compound; symmetry; case; theory; remark; result
cubic zinc sulfide; -; Au dopant on a Zn site, in its lowest form at each charge; DD-r2SCAN; not checked against measurements; elastic dipole P at charge -1, Fermi level at the valence band maximum, with Pij = P δij (positive for expansion of the host) 2.7 eV
cubic BAs; F-43m; Sb on B's site, in its lowest form at each charge; DD-r2SCAN; not checked against measurements; elastic dipole P at charge +1, Fermi level at the valence band maximum, with Pij = P δij (positive for expansion of the host) 23.2 eV
zinc-blende InP; F-43m; Ir on In's site, in its lowest form at each charge; DFT-r2SCAN; the spin is unsure; elastic dipole P at charge -1, Fermi level at the valence band maximum, with Pij = P δij (positive for expansion of the host) -6.5 eV
sphalerite zinc selenide; -; Cl dopant on a Se site, in its lowest form at each charge; DFT-r2SCAN; not checked against measurements; elastic dipole P at charge +1, Fermi level at the valence band maximum, with Pij = P δij (positive for expansion of the host) 2.1 eV